First-principles data

compound	symmetry	system	functional	remark	result
hydroxylated monoclinic ZrO₂(1̄11) facet bearing 4.5 bridging OH groups per square nanometer	-	reaction C5H7O2* + H2O → Hacac + OH* at a full inhibitor layer of acetylacetone (enol) (bound by Hacac + OH* → C5H7O2* + H2O; 3.0 per nm²), 1.33 nm² surface unit cell	rev-vdW-DF2//r2SCAN+rVV10	r2SCAN+rVV10 missed its lab check on layers' densities and losses	transition-state energy relative to the adsorbed state 1.43 eV; TS energy relative to separated reactants 0.70 eV; reaction energy between isolated reactants and isolated products 0.74 eV
β-Si3N4(0001) with 6.0 OH and 6.0 NH per nm²	-	reaction O-H* + Ru(EtCp)(dmpd) → O-Ru(dmpd)* + EtCpH (Ru(EtCp)(dmpd) = (2,4-dimethylpentadienyl)(ethylcyclopentadienyl)ruthenium), 1.50 nm² cell	rev-vdW-DF2//r2SCAN+rVV10	not checked against measurements; the slab has a lower form	reaction energy to the adsorbed products, relative to the separated reactants 0.34 eV; reaction energy between isolated reactants and isolated products 1.52 eV; energy of desorption of the volatile product 1.18 eV
amorphous oxide with a metal composition of In:Ga:Zn = 3:2:1	-	O atom (neighbours Ga at 1.87 Å (which has 3 O), In at 2.06 Å (6 O), In at 2.11 Å (6 O); 3.18 Å from the defect) at an O vacancy holding one H (charge -1; as H on metal; the missing O was bonded to 3 In and 1 Ga; nearest metals Ga at 1.6 Å, In at 1.7 Å, In at 2.3 Å, In at 2.5 Å and Ga at 3.7 Å)	HSE06 ΔSCF on r2SCAN geometries	not checked against measurements; a learned potential made the glass; it may ionize in a larger cell; metals trap two of the electrons, and in HSE06 such forms are almost never as stable as charge +1; without the cell's charged background, about 0.2 eV higher per unit of positive charge	O 1s core-level shift (CLS) from the mean O binding energy in the pristine film -0.80 eV
Fe-doped monoclinic Hf₀.₅Zr₀.₅O₂ (P21/c) with Fe on 18.8% of cation sites and charge-compensating vacancies on 4.69% of O sites	-	relaxed lattice parameters and positions (zero stress), one Hf₁₃Zr₁₃Fe₆O₆₁ SQS, no configurational averaging	hybrid DFT (HSE06)	not checked against measurements; an electronic state is unsure	smallest pseudocubic lattice constant 5.130 Å; intermediate pseudocubic lattice parameter 5.132 Å; max(apc, bpc, cpc) 5.294 Å
the reaction RuO4* → RuO3* + O* on Ru(0001) precovered with 7.9 NH per nm²	-	1.02 nm² cell	rev-vdW-DF2	this method missed its lab check on clean surfaces' barriers; the layer rearranges into a higher form than its reference, and a lower one may exist; the clean surface's value is doubtful	coverage-induced shift of the transition-state energy from its clean-surface value, both relative to the gas phase 1.09 eV
(301)[010] symmetric tilt grain boundary in θ-CuAl2	-	-	DFT (r2SCAN)	not checked against measurements; may include another fault beside the boundary	GB energy 0.508 J/m^2; interface excess volume per area -0.04 Å
SiHOC(CH₃)(CHC(CH₃)(O))* → acac* + SiH* on the Si-terminated PtSi(011) surface (b < a < c)	-	acac: acetylacetonate	RPBE//rev-vdW-DF2	not checked against measurements	reaction energy at infinite separation of the adsorbed species 0.34 eV
InGaZnO₄ (amorphous)	-	O atom (neighbours Ga at 1.80 Å (which has 4 O), Zn at 1.86 Å (4 O), Zn at 1.94 Å (4 O); 2.52 Å from the defect) at an O vacancy (charge +2; the missing O was bonded to 1 In, 1 Ga and 1 Zn; nearest metals In at 1.7 Å, Zn at 2.1 Å, Zn at 3.0 Å, Ga at 3.1 Å and Ga at 3.4 Å), smeared by 1 eV, energy axis anchored to the peak position measured for ZnO	LAK with a full core hole on r2SCAN geometries	not checked against measurements; a learned potential made the glass; includes a lasting rearrangement of the glass	O K-edge σ_abs at peak 1 of 4 1.13 Mb; X-ray absorption cross-section σ at the 2nd of 4 O K-edge peaks 1.12 Mb; O K-edge XANES peak cross-section (peak 3 of 4) 0.48 Mb; maximum cross-section of the 4th of 4 peaks in the O K-edge absorption spectrum 0.37 Mb
amorphous In2O3	-	In atom (bonded to 6 O; 3.51 Å from the defect) at interstitial H (charge -1; as a hydroxyl; nearest metals In at 2.6 Å, In at 2.7 Å, In at 2.8 Å, In at 2.8 Å and In at 3.1 Å)	LAK on r2SCAN geometries	such values missed their lab check, which had only other elements; a learned potential made the glass; it may ionize in a larger cell; metals trap two of the electrons, and in HSE06 such forms are almost never as stable as charge +1; includes a lasting rearrangement of the glass	¹¹⁵In C_Q 201 MHz
Be/Sn co-substituted wurtzite GaN with cation-site fractions of 4.17% Be and 4.17% Sn	-	relaxed lattice parameters and positions (zero stress), one Ga₄₄Be₂Sn₂N₄₈ SQS, no configurational averaging	r2SCAN+rVV10	-	average Born effective charge of N perpendicular to the c axis -2.63 e; average Born effective charge of N along the c axis -2.76 e
SiN(CH₃)₂ adsorbed on the W(110) surface	-	-	rev-vdW-DF2	-	shortest Si-W distance (adsorbate Si, surface W) 2.46 Å; d(C–N) in the adsorbate 1.46 Å; d(N–Si) in the adsorbate 1.71 Å
D022 HfGa3	I4/mmm	r2SCAN structure	DFT (PBEsol)	-	G/A (ballistic) across (001) 0.462 ×10¹⁵ S/m²; G/A (ballistic) across (100) 0.528 ×10¹⁵ S/m²; G/A (ballistic) across (110) 0.482 ×10¹⁵ S/m²; G/A (ballistic) across (101) 0.527 ×10¹⁵ S/m²; G/A (ballistic) across (111) 0.485 ×10¹⁵ S/m²